{"compound": "α-cristobalite SiO2(101) with 4.9 single silanols per nm²", "system": "band of the symmetric C-H stretch of CH3 bonded to C (2 modes per cell) at the reacting site after the step O-SiMe3* + AlMe2(OiPr) → O-AlMe(OiPr)* + SiMe4 (earlier: SiMe3(NMe2) binds at O-H and loses NMe2 as HNMe2), 1.6 nm² cell", "method": "DFT (PBEsol)", "remark": "the product may have lower forms", "⟨d⟩ of the stretching bonds [Å]": 1.103}